formula	space group	theory	remark	result	measured
orthorhombic Cu2ZnIn2S5	C222	HSE06+D3	-	calculated smallest direct gap 1.62 eV; crystallographic density Dx 4.75 g/cm3; formation energy ΔEcp relative to the most competing phases 2 meV atom⁻¹	-
Ba4Ta2O9	P-3c1	DFT-HSE06	-	calculated smallest direct gap 5.33 eV	-
monoclinic TaNbO4	C2/m	DFT-HSE06	-	calculated smallest direct gap 1.14 eV	-
NaInSnO4	Pmc21	DFT-HSE06	-	calculated smallest direct gap 3.43 eV; calculated Eg^SOC 3.41 eV	-
Cd3BeSe4	P-43m	r2SCAN+rVV10	-	calculated smallest direct gap 1.61 eV	-
triclinic In5SnSb3Te	P1	DFT-HSE06	-	calculated smallest direct gap 0.20 eV	-
cubic HfOS	P2_13	DFT-HSE06	-	calculated smallest direct gap 4.78 eV; calculated Eg^SOC 3.89 eV	-
rhombohedral Sc3GaO6	R-3	DFT-HSE06	-	calculated smallest direct gap 6.38 eV; calculated Eg^SOC 6.27 eV; crystallographic density Dx 4.40 g/cm3; formation energy ΔEcp relative to the most competing phases 13 meV atom⁻¹	-
orthorhombic ZnAlSbTe	Pmc2_1	DFT-HSE06	-	calculated smallest direct gap 2.04 eV	-
double perovskite Sr2CaTeO6	-	DFT-PBEsol	-	calculated smallest direct gap 3.58 eV	-
orthorhombic Sr2Si	-	DFT-HSE06	-	calculated smallest direct gap 0.82 eV; crystallographic density Dx 3.37 g/cm3; formation energy ΔEcp relative to the most competing phases -28 meV atom⁻¹	-
wurtzite AlN	P6_3mc	HSE06+D3	-	calculated smallest direct gap 5.83 eV; crystallographic density Dx 3.36 g/cm3; formation energy ΔEcp relative to the most competing phases -1569 meV atom⁻¹	band gap 6.2 eV (wurtzite, 298 K), density 3.26 g/cm³ (point group 6mm)
Mg2HgZnS4	Pmn21	DFT-HSE06	-	calculated smallest direct gap 2.87 eV	-
tetragonal NaDyO2	I4_1/amd	DFT-HSE06	4f levels left out	calculated smallest direct gap 5.74 eV	-
alpha-As2Te3	-	DFT-HSE06	-	calculated smallest direct gap 0.88 eV	band gap 1.0 eV (298 K)
Li2AgPS4	Pmn21	DFT-HSE06	-	calculated smallest direct gap 3.74 eV	-